{"compound": "FeV2TeSe5", "space_group": "Cm", "method": "r2SCAN+rVV10", "remark": "doubtful", "magnetic moment per atom [μ_B/atom]": 0.21}
{"compound": "Co4PtPd2Ni3", "space_group": "P4mm, tetragonal", "system": "15 GPa", "method": "v2-sregTM", "magnetic moment per atom [μ_B/atom]": 0.99}
{"compound": "LiFeHfSnO6", "space_group": "R3, rhombohedral", "system": "lattice parameters set to LiFeHfTiO6 values", "method": "r2SCAN+rVV10", "magnetic moment per atom [μ_B/atom]": 0.50}
{"compound": "CoMn", "space_group": "P3m1", "system": "+2.4% biaxial strain in the (10-10) plane", "method": "DFT-PBEsol", "magnetic moment per atom [μ_B/atom]": 0.70}